DFT results

| crystal | space group | case | functional | remark | highest Γ-point phonon frequency [cm-1] |
|---|---|---|---|---|---|
| trigonal AcO₆ScTe | P312, trigonal | - | PBEsol | without LO-TO splitting | 678 |
| orthorhombic PbS₂Se₃Sn₄ | Imm2, orthorhombic | at 1 GPa | r2SCAN | without LO-TO splitting | 205 |
| orthorhombic Cu₄K₄S₃Se | Imm2, orthorhombic | +2.4% biaxial strain in the (010) plane, other dimensions held | PBEsol | without LO-TO splitting | 286 |
| YCd2SbO6 | R3 | on the lattice of YCd2AsO6 | PBEsol | without LO-TO splitting | 774 |
| trigonal O₆PtSrW | P312, trigonal | - | r2SCAN+D3(BJ)-ATM | without LO-TO splitting | 768 |
| orthorhombic CdHg₂Te₃ | Imm2, orthorhombic | - | PBEsol | without LO-TO splitting | 148 |
| rhombohedral AlInMgO₄ | R3m, rhombohedral | - | MACE-MPA-0 (machine-learned potential) | without LO-TO splitting | 670 |
| tetragonal AlNi₂Rh | P4/mmm, tetragonal | - | r2SCAN | without LO-TO splitting | 335 |
| tetragonal Li₂SbSc | P4/mmm, tetragonal | - | PET-OMAD-S (machine-learned potential) | without LO-TO splitting | 352 |
| tetragonal CuOTeY | P4/nmm, tetragonal | - | HSE06 | without LO-TO splitting | 490 |
| tetragonal GeNbSi₇W₃ | P4mm, tetragonal | - | PET-MAD-S 1.6 (machine-learned potential) | without LO-TO splitting | 447 |
| trigonal F₆Li₂Ti | P3̄1m, trigonal | +1.12% shear strain between [0001] and [1-100] | PBEsol | without LO-TO splitting | 592 |
| tetragonal AuPt₅ | P4/mmm, tetragonal | - | r2SCAN | without LO-TO splitting | 185 |
| trigonal Br₆IrLiRb₂ | P3̄m1, trigonal | +2.4% biaxial strain in the (11-20) plane, other dimensions held | r2SCAN | without LO-TO splitting | 254 |
| triclinic C₆H₄ClNO₂ | P1, triclinic | at 1 GPa | rVV10 | without LO-TO splitting | 3144 |
| monoclinic GaIn₃S₂Se₂ | Cm, monoclinic | at 6 GPa | rVV10 | without LO-TO splitting | 287 |